Calculated properties

cubic IrCoGa2 in Fm-3m, No. 225, Pd replacing Ir (PdIr), substituted fraction x = 1/8 by DFT (PBEsol) (remark: doubtful) => lattice parameter along the a axis 5.898 Å, average nearest-neighbor distance at the 8-coordinate dopant site 2.559 Å, volume change per atom 0.372 %